Relaxed structures from a DFT study of Ru on Si's site at the Frank partial of interstitial type in Si (Fd-3m)

They can include metastable forms and reference structures, such as a clean host or a free molecule. Learned potentials proposed many of the starting structures, and made any amorphous part.

The defect in the dipole's cell (RuSi623), relaxed in r2SCAN:
624
Lattice="20.0514 -20.3168 -0.0005 20.2121 20.3168 -0.0013 0 0 15.3992" pbc="T T T"
Si 25.356 -12.395 0.018
Si 18.651 -9.758 0.019
Si 14.119 -9.162 0.008
Si 20.9 -9.011 0.036
Si 14.137 -6.77 0.044
Si 25.572 6.783 0.035
Si 18.799 9.021 0.035
Si 25.585 9.176 0
Si 21.048 9.771 0.015
Si 14.334 12.395 0.017
Si 16.607 12.973 -0.001
Si 25.373 -10.051 0.05
Si 27.657 -9.524 0.091
Si 27.656 -7.142 0.098
Si 20.925 -6.66 0.071
Si 29.918 -6.567 0.103
Si 23.204 -5.972 0.084
Si 16.373 -5.896 0.065
Si 29.942 -4.174 0.12
Si 23.25 -3.598 0.118
Si 16.387 -3.516 0.112
Si 25.535 -2.89 0.129
Si 11.8 -2.812 0.12
Si 18.667 -2.737 0.117
Si 21.047 2.75 0.114
Si 27.91 2.817 0.089
Si 23.329 3.529 0.101
Si 16.456 3.602 0.13
Si 23.337 5.91 0.057
Si 16.498 5.978 0.092
Si 9.776 6.558 0.125
Si 18.777 6.669 0.07
Si 12.041 7.14 0.11
Si 12.038 9.522 0.09
Si 14.323 10.052 0.053
Si 25.47 -0.472 0.195
Si 18.721 -0.365 0.18
Si 21 0.378 0.174
Si 14.168 2.893 0.16
Si 9.756 4.161 0.173
Si 27.697 0.326 0.269
Si 14.176 0.472 0.273
Si 11.913 -0.295 0.426
Si 8.291 -1.338 1.476
Si 6.002 -1.137 1.605
Ru 30.776 1.337 1.605
Si 33.603 -1.007 1.734
Si 5.937 1.125 1.661
Si 33.135 1.259 1.692
Si 3.825 1.954 1.748
Si 22.073 18.349 1.743
Si 19.712 -19.146 1.765
Si 6.383 -4.769 1.843
Si 8.501 -3.633 1.842
Si 35.731 -1.876 1.788
Si 37.772 1.978 1.755
Si 31.378 3.603 1.845
Si 22.123 16.008 1.84
Si 19.926 19.161 1.767
Si 24.114 -16.064 1.875
Si 17.56 -15.995 1.851
Si 19.755 -15.201 1.864
Si 26.441 -13.254 1.941
Si 13.103 -13.156 1.88
Si 19.757 -12.868 1.903
Si 15.284 -12.207 1.898
Si 21.993 -12.138 1.92
Si 15.286 -9.856 1.93
Si 10.814 -9.571 1.896
Si 17.512 -9.007 1.948
Si 10.859 -7.191 1.89
Si 33.321 -4.745 1.893
Si 35.595 -4.198 1.878
Si 6.359 4.737 1.899
Si 33.384 4.854 1.859
Si 28.852 7.202 1.895
Si 22.198 9.031 1.942
Si 28.898 9.585 1.892
Si 24.426 9.887 1.921
Si 17.702 12.157 1.919
Si 24.431 12.245 1.887
Si 19.936 12.887 1.898
Si 13.248 13.249 1.942
Si 26.615 13.221 1.868
Si 19.927 15.219 1.86
Si 28.74 -10.444 2.019
Si 22.021 -9.8 1.957
Si 24.3 -9.167 1.976
Si 30.996 -7.495 2.019
Si 24.333 -6.797 2.004
Si 17.528 -6.647 1.986
Si 26.619 -6.167 2.021
Si 12.98 -6.029 1.972
Si 19.79 -5.876 1.999
Si 26.692 -3.741 2.04
Si 12.969 -3.592 2.034
Si 19.825 -3.513 2.037
Si 28.986 -3.051 2.039
Si 22.115 -2.785 2.047
Si 15.232 -2.734 2.045
Si 24.495 2.745 2.028
Si 19.892 3.529 2.035
Si 26.759 3.604 2.014
Si 19.921 5.893 1.998
Si 26.732 6.041 1.962
Si 13.108 6.206 2.039
Si 22.184 6.668 1.978
Si 15.39 6.824 2.014
Si 8.693 7.494 2.034
Si 15.411 9.187 1.979
Si 17.684 9.82 1.957
Si 10.954 10.442 2.018
Si 29.018 -0.519 2.101
Si 22.153 -0.409 2.106
Si 24.431 0.347 2.14
Si 17.578 0.422 2.113
Si 17.602 2.798 2.057
Si 10.791 3.155 2.133
Si 13.071 3.798 2.076
Si 15.308 -0.34 2.17
Si 10.871 0.717 2.427
Si 8.816 -0.067 3.339
Si 31.063 0.172 3.484
Si 34.532 1.935 3.49
Si 5.023 -1.927 3.552
Si 36.712 1.186 3.643
Si 7.138 1.595 3.582
Si 20.731 -18.343 3.693
Si 32.534 -1.652 3.697
Si 2.867 -1.159 3.658
Si 36.818 -1.126 3.683
Si 2.82 1.154 3.673
Si 18.904 18.362 3.69
Si 20.828 -16.001 3.784
Si 23.045 -15.264 3.802
Si 16.48 -15.224 3.787
Si 16.437 -12.901 3.819
Si 23.079 -12.949 3.842
Si 18.649 -12.094 3.832
Si 11.958 -10.223 3.825
Si 9.708 -6.539 3.805
Si 5.177 -4.217 3.759
Si 9.725 -4.148 3.79
Si 32.25 -3.931 3.838
Si 7.441 3.879 3.821
Si 30.04 4.13 3.755
Si 34.533 4.225 3.782
Si 30.014 6.538 3.797
Si 32.131 7.731 3.807
Si 25.585 9.177 3.848
Si 27.746 10.244 3.816
Si 21.049 12.112 3.826
Si 27.787 12.611 3.797
Si 23.262 12.92 3.809
Si 16.609 12.969 3.836
Si 23.221 15.242 3.77
Si 16.629 15.287 3.791
Si 18.847 16.018 3.779
Si 25.358 -12.392 3.866
Si 25.376 -10.047 3.899
Si 18.658 -9.752 3.869
Si 27.66 -9.517 3.938
Si 14.122 -9.158 3.858
Si 20.907 -9.003 3.885
Si 27.656 -7.132 3.946
Si 14.138 -6.767 3.894
Si 20.937 -6.651 3.919
Si 29.913 -6.539 3.946
Si 23.219 -5.961 3.933
Si 16.374 -5.894 3.914
Si 27.959 2.836 3.937
Si 23.333 3.529 3.945
Si 23.338 5.91 3.905
Si 16.498 5.978 3.941
Si 18.777 6.669 3.92
Si 25.572 6.784 3.882
Si 18.799 9.021 3.883
Si 12.037 9.523 3.94
Si 21.048 9.771 3.863
Si 14.322 10.052 3.902
Si 14.335 12.394 3.867
Si 29.932 -4.13 3.965
Si 23.274 -3.584 3.962
Si 16.389 -3.515 3.962
Si 25.574 -2.883 3.977
Si 11.799 -2.811 3.969
Si 18.67 -2.736 3.966
Si 18.724 -0.365 4.027
Si 21.004 0.378 4.018
Si 21.051 2.75 3.961
Si 14.167 2.893 4.01
Si 16.456 3.602 3.98
Si 9.755 4.162 4.023
Si 9.776 6.559 3.975
Si 12.04 7.141 3.96
Si 25.65 -0.469 4.053
Si 27.972 0.325 4.143
Si 14.175 0.472 4.123
Si 11.911 -0.295 4.276
Si 8.289 -1.337 5.327
Si 6 -1.138 5.455
Si 5.934 1.124 5.512
Si 33.744 1.161 5.493
Si 31.466 1.413 5.481
Si 19.696 -19.143 5.605
Si 35.861 -1.949 5.622
Si 33.761 -1.105 5.582
Si 3.822 1.954 5.599
Si 37.752 1.983 5.583
Si 22.068 18.352 5.591
Si 19.918 19.162 5.613
Si 24.114 -16.064 5.724
Si 17.565 -15.993 5.705
Si 19.759 -15.203 5.717
Si 13.095 -13.186 5.729
Si 15.276 -12.217 5.747
Si 10.812 -9.569 5.748
Si 10.857 -7.19 5.741
Si 6.383 -4.769 5.693
Si 35.631 -4.248 5.729
Si 8.5 -3.633 5.692
Si 31.222 3.701 5.713
Si 6.359 4.737 5.749
Si 33.338 4.811 5.707
Si 28.857 7.198 5.733
Si 28.897 9.583 5.736
Si 24.431 12.245 5.737
Si 19.937 12.886 5.747
Si 26.615 13.221 5.717
Si 19.928 15.218 5.706
Si 22.122 16.009 5.688
Si 26.441 -13.253 5.791
Si 19.757 -12.871 5.753
Si 21.991 -12.143 5.77
Si 15.282 -9.862 5.78
Si 22.016 -9.807 5.807
Si 24.291 -9.179 5.827
Si 17.511 -9.009 5.797
Si 17.529 -6.648 5.834
Si 12.98 -6.028 5.822
Si 19.794 -5.875 5.847
Si 33.342 -4.752 5.765
Si 19.922 5.893 5.846
Si 26.734 6.044 5.808
Si 22.185 6.668 5.826
Si 22.198 9.03 5.79
Si 15.411 9.187 5.829
Si 17.684 9.822 5.804
Si 24.427 9.887 5.77
Si 17.701 12.16 5.765
Si 13.255 13.244 5.797
Si 28.74 -10.44 5.868
Si 30.998 -7.483 5.863
Si 24.317 -6.815 5.857
Si 26.597 -6.199 5.877
Si 26.644 -3.79 5.904
Si 12.969 -3.592 5.884
Si 19.831 -3.511 5.883
Si 28.923 -3.146 5.947
Si 22.126 -2.782 5.89
Si 15.231 -2.734 5.894
Si 22.182 -0.406 5.928
Si 24.5 2.749 5.869
Si 17.604 2.798 5.905
Si 19.894 3.529 5.882
Si 26.761 3.608 5.853
Si 13.07 3.798 5.925
Si 13.108 6.205 5.888
Si 15.39 6.824 5.863
Si 8.693 7.496 5.883
Si 10.953 10.45 5.863
Si 15.309 -0.339 6.018
Si 17.579 0.422 5.958
Si 24.474 0.352 5.955
Si 10.79 3.154 5.982
Si 28.875 -0.704 6.227
Si 10.867 0.717 6.277
Si 8.811 -0.066 7.191
Si 30.883 0.057 7.254
Si 5.02 -1.928 7.402
Si 7.13 1.594 7.435
Si 20.718 -18.345 7.541
Si 32.559 -1.594 7.49
Si 2.863 -1.16 7.508
Si 2.81 1.154 7.521
Si 36.809 1.175 7.534
Si 34.662 1.953 7.461
Si 20.829 -16.003 7.636
Si 16.475 -15.219 7.634
Si 5.178 -4.219 7.609
Si 9.724 -4.148 7.641
Si 36.841 -1.14 7.55
Si 29.971 4.182 7.645
Si 34.521 4.244 7.629
Si 27.787 12.609 7.645
Si 23.221 15.242 7.619
Si 18.859 16.012 7.633
Si 18.924 18.355 7.553
Si 23.046 -15.267 7.653
Si 23.078 -12.952 7.693
Si 16.437 -12.899 7.669
Si 25.357 -12.394 7.717
Si 18.649 -12.095 7.682
Si 11.959 -10.225 7.674
Si 25.374 -10.05 7.75
Si 18.655 -9.754 7.719
Si 14.121 -9.159 7.707
Si 20.903 -9.007 7.735
Si 14.138 -6.767 7.743
Si 9.707 -6.538 7.656
Si 32.256 -3.881 7.676
Si 7.44 3.878 7.671
Si 29.994 6.568 7.664
Si 25.574 6.784 7.731
Si 32.129 7.728 7.656
Si 18.8 9.022 7.732
Si 25.585 9.177 7.698
Si 21.049 9.771 7.712
Si 27.747 10.241 7.665
Si 21.05 12.112 7.675
Si 14.338 12.39 7.723
Si 23.263 12.92 7.658
Si 16.615 12.956 7.693
Si 16.645 15.27 7.657
Si 27.659 -9.522 7.79
Si 27.657 -7.14 7.8
Si 20.929 -6.656 7.77
Si 29.921 -6.559 7.808
Si 23.208 -5.969 7.784
Si 16.375 -5.895 7.762
Si 29.942 -4.163 7.843
Si 23.256 -3.592 7.817
Si 16.39 -3.515 7.809
Si 25.544 -2.885 7.836
Si 11.799 -2.812 7.819
Si 18.672 -2.736 7.811
Si 21.053 2.751 7.807
Si 27.91 2.83 7.799
Si 23.334 3.528 7.791
Si 16.456 3.602 7.827
Si 23.339 5.91 7.752
Si 16.499 5.977 7.79
Si 9.775 6.558 7.824
Si 18.778 6.67 7.768
Si 12.039 7.141 7.808
Si 12.037 9.524 7.787
Si 14.323 10.048 7.754
Si 25.544 -0.462 7.937
Si 18.733 -0.364 7.866
Si 21.019 0.378 7.851
Si 14.167 2.893 7.858
Si 9.754 4.161 7.872
Si 14.174 0.472 7.97
Si 11.911 -0.296 8.124
Si 27.803 0.309 8.072
Si 8.283 -1.339 9.178
Si 31.374 1.347 9.235
Si 5.994 -1.138 9.307
Si 33.734 -1.109 9.425
Si 5.921 1.124 9.365
Si 33.661 1.152 9.353
Si 22.076 18.349 9.448
Si 19.726 -19.146 9.479
Si 6.383 -4.773 9.545
Si 8.499 -3.634 9.543
Si 35.841 -1.945 9.475
Si 3.804 1.951 9.456
Si 37.791 1.983 9.478
Si 31.195 3.651 9.542
Si 22.127 16.007 9.541
Si 19.929 19.159 9.476
Si 24.113 -16.068 9.575
Si 17.562 -15.991 9.554
Si 19.757 -15.204 9.566
Si 26.439 -13.256 9.641
Si 13.084 -13.202 9.578
Si 19.755 -12.872 9.604
Si 15.267 -12.227 9.597
Si 21.989 -12.146 9.621
Si 15.276 -9.87 9.63
Si 10.812 -9.57 9.597
Si 17.505 -9.016 9.647
Si 10.857 -7.191 9.591
Si 33.332 -4.739 9.604
Si 35.624 -4.247 9.578
Si 6.358 4.735 9.599
Si 33.31 4.79 9.557
Si 28.844 7.215 9.598
Si 22.198 9.031 9.64
Si 28.891 9.592 9.595
Si 24.428 9.887 9.621
Si 17.706 12.152 9.621
Si 24.431 12.245 9.588
Si 19.939 12.883 9.599
Si 26.617 13.215 9.57
Si 13.252 13.252 9.644
Si 19.934 15.215 9.562
Si 28.74 -10.446 9.719
Si 22.012 -9.81 9.657
Si 24.287 -9.184 9.676
Si 31 -7.5 9.719
Si 24.309 -6.821 9.706
Si 17.522 -6.654 9.684
Si 26.589 -6.205 9.727
Si 12.98 -6.029 9.671
Si 19.785 -5.881 9.697
Si 12.97 -3.592 9.733
Si 19.818 -3.517 9.734
Si 22.106 -2.788 9.743
Si 15.232 -2.735 9.742
Si 24.479 2.747 9.728
Si 19.893 3.53 9.73
Si 26.739 3.606 9.717
Si 19.922 5.895 9.695
Si 26.726 6.045 9.663
Si 13.108 6.205 9.737
Si 22.186 6.668 9.675
Si 15.39 6.821 9.713
Si 8.692 7.492 9.734
Si 15.412 9.183 9.68
Si 17.687 9.817 9.657
Si 10.955 10.438 9.716
Si 26.628 -3.798 9.754
Si 28.906 -3.159 9.799
Si 22.133 -0.411 9.793
Si 17.58 0.421 9.8
Si 24.399 0.35 9.832
Si 17.603 2.798 9.753
Si 10.791 3.154 9.832
Si 13.071 3.798 9.774
Si 15.31 -0.34 9.863
Si 28.828 -0.721 10.079
Si 10.871 0.716 10.126
Si 8.815 -0.066 11.037
Si 30.839 0.066 11.097
Si 5.018 -1.928 11.257
Si 32.523 -1.587 11.335
Si 7.135 1.595 11.278
Si 34.6 1.938 11.32
Si 20.71 -18.347 11.424
Si 2.86 -1.16 11.368
Si 36.825 -1.14 11.403
Si 2.804 1.153 11.39
Si 36.76 1.174 11.388
Si 18.911 18.357 11.405
Si 20.827 -16.005 11.487
Si 23.044 -15.268 11.503
Si 16.466 -15.227 11.481
Si 23.075 -12.954 11.543
Si 16.43 -12.905 11.518
Si 18.643 -12.099 11.532
Si 11.958 -10.23 11.523
Si 9.708 -6.54 11.506
Si 5.177 -4.218 11.461
Si 9.725 -4.149 11.49
Si 32.245 -3.879 11.522
Si 7.441 3.878 11.52
Si 29.973 4.159 11.488
Si 34.51 4.233 11.473
Si 29.998 6.55 11.509
Si 32.126 7.723 11.505
Si 27.75 10.237 11.528
Si 21.049 12.111 11.529
Si 27.789 12.605 11.503
Si 23.262 12.92 11.51
Si 16.614 12.958 11.543
Si 23.22 15.242 11.473
Si 16.642 15.273 11.505
Si 18.856 16.013 11.482
Si 25.355 -12.398 11.567
Si 25.371 -10.055 11.599
Si 18.65 -9.759 11.569
Si 27.656 -9.527 11.639
Si 14.119 -9.162 11.558
Si 20.898 -9.012 11.585
Si 27.652 -7.147 11.649
Si 14.136 -6.77 11.593
Si 20.923 -6.661 11.619
Si 23.201 -5.975 11.634
Si 16.372 -5.897 11.613
Si 27.905 2.814 11.649
Si 23.321 3.533 11.646
Si 23.334 5.913 11.605
Si 16.499 5.977 11.641
Si 18.778 6.669 11.62
Si 25.57 6.786 11.585
Si 18.8 9.022 11.586
Si 25.585 9.178 11.551
Si 12.039 9.519 11.639
Si 21.049 9.77 11.564
Si 14.324 10.048 11.601
Si 14.338 12.39 11.566
Si 29.916 -6.569 11.655
Si 29.932 -4.176 11.689
Si 23.243 -3.599 11.666
Si 16.386 -3.517 11.66
Si 25.527 -2.895 11.685
Si 11.8 -2.812 11.669
Si 18.665 -2.738 11.664
Si 18.709 -0.366 11.721
Si 20.98 0.378 11.707
Si 21.042 2.751 11.66
Si 14.169 2.894 11.708
Si 16.458 3.601 11.678
Si 9.755 4.16 11.722
Si 9.775 6.557 11.674
Si 12.041 7.138 11.659
Si 25.513 -0.471 11.782
Si 14.179 0.472 11.82
Si 27.771 0.283 11.925
Si 11.915 -0.295 11.973
Si 8.292 -1.337 13.025
Si 31.306 1.322 13.126
Si 6.004 -1.138 13.155
Si 5.939 1.124 13.212
Si 33.604 1.16 13.234
Si 19.665 -19.144 13.346
Si 35.813 -1.937 13.326
Si 33.701 -1.103 13.274
Si 3.828 1.954 13.302
Si 22.058 18.353 13.303
Si 19.905 19.161 13.335
Si 24.114 -16.064 13.425
Si 17.555 -15.999 13.4
Si 19.751 -15.209 13.413
Si 13.083 -13.204 13.427
Si 15.264 -12.228 13.446
Si 10.812 -9.574 13.447
Si 10.858 -7.194 13.441
Si 6.384 -4.768 13.394
Si 33.335 -4.746 13.44
Si 35.622 -4.241 13.423
Si 8.501 -3.633 13.392
Si 37.709 1.975 13.356
Si 31.204 3.634 13.38
Si 6.359 4.737 13.449
Si 33.313 4.787 13.405
Si 24.431 12.245 13.438
Si 26.615 13.222 13.419
Si 19.926 15.219 13.414
Si 22.12 16.01 13.393
Si 26.44 -13.255 13.491
Si 19.749 -12.877 13.453
Si 21.984 -12.151 13.47
Si 15.276 -9.871 13.48
Si 22.007 -9.816 13.507
Si 24.281 -9.192 13.526
Si 17.504 -9.016 13.497
Si 17.522 -6.655 13.534
Si 12.98 -6.03 13.522
Si 19.784 -5.882 13.548
Si 19.921 5.893 13.548
Si 26.729 6.042 13.512
Si 22.184 6.668 13.529
Si 28.866 7.178 13.461
Si 22.198 9.03 13.492
Si 15.411 9.186 13.529
Si 28.902 9.569 13.454
Si 17.684 9.823 13.509
Si 24.426 9.887 13.473
Si 17.7 12.161 13.476
Si 19.935 12.886 13.451
Si 13.253 13.248 13.487
Si 28.74 -10.444 13.569
Si 31.001 -7.501 13.567
Si 24.3 -6.831 13.555
Si 26.577 -6.22 13.575
Si 26.61 -3.82 13.597
Si 12.969 -3.593 13.584
Si 19.817 -3.519 13.586
Si 28.877 -3.182 13.631
Si 22.104 -2.789 13.595
Si 15.231 -2.735 13.594
Si 22.109 -0.412 13.637
Si 24.474 2.748 13.575
Si 17.602 2.797 13.607
Si 19.891 3.529 13.585
Si 26.738 3.609 13.559
Si 13.072 3.798 13.625
Si 13.109 6.205 13.588
Si 15.391 6.823 13.563
Si 8.693 7.493 13.584
Si 10.955 10.438 13.565
Si 15.308 -0.34 13.719
Si 17.578 0.421 13.661
Si 24.361 0.354 13.662
Si 10.792 3.154 13.682
Si 28.817 -0.756 13.885
Si 10.874 0.717 13.975
Si 8.819 -0.067 14.888
Si 30.782 0.005 15.013
Si 5.025 -1.928 15.102
Si 7.142 1.595 15.131
Si 20.731 -18.344 15.247
Si 32.491 -1.612 15.185
Si 2.869 -1.159 15.209
Si 2.82 1.154 15.223
Si 20.827 -16.002 15.335
Si 16.47 -15.232 15.327
Si 5.177 -4.217 15.309
Si 9.725 -4.149 15.34
Si 36.784 -1.132 15.264
Si 36.651 1.178 15.278
Si 34.45 1.918 15.262
Si 34.517 4.224 15.316
Si 27.787 12.609 15.347
Si 23.22 15.242 15.32
Si 18.844 16.019 15.335
Si 18.88 18.364 15.264
Si 23.044 -15.265 15.352
Si 23.077 -12.951 15.392
Si 16.429 -12.908 15.367
Si 18.642 -12.1 15.381
Si 11.957 -10.232 15.372
Si 9.708 -6.539 15.355
Si 32.252 -3.901 15.356
Si 7.442 3.879 15.37
Si 30.032 4.076 15.364
Si 30.013 6.505 15.388
Si 32.125 7.718 15.356
Si 27.747 10.242 15.369
Si 21.049 12.112 15.377
Si 23.262 12.92 15.359
Si 16.626 15.292 15.364
